polar Pca2₁ Hf0.5Zr0.5O2 containing Sr on 3.12% of cation sites together with compensating O-site vacancies on 1.56% of O sites ((111) film at -3% biaxial strain, one quasi-random Zr16Hf15SrO63 cell) was studied in r2SCAN+rVV10, where its average Bader charge per Hf atom equals 2.71 e.